Computed values

formula & symmetry & theory & remark & formation energy from the elements [eV per atom] \\
\hline
orthorhombic V2Ta4Ge5 & Ibam, #72 & hybrid DFT (HSE06) & - & -0.43 \\
trigonal Mg3SSe2 & P3m1, #156 & AM05 & doubtful: it includes the strain energy of another functional's geometry & -1.25 \\